Calculated properties

- B/PtSi(011) (Si-terminated surface), axis convention b < a < c, θ(B) = 1.3 nm⁻², most favourable site: rev-vdW-DF2 (remark: metastable, as a structure with a displaced host atom lies lower) height of B above the clean surface's top atoms 0.64 Å, distance from B to the nearest Si 1.92 Å, distance from B to the nearest Pt 2.29 Å, Bader charge of B -0.92 e